{"formula": "β-indium(II) selenide", "sg": "P63/mmc", "case": "substitutional Sb on the Se site (SbSe), 1/16 substitution", "xc": "optB88-vdW", "remark": "doubtful: it includes the strain energy of another functional's geometry", "substitutional energy [eV]": 1.85}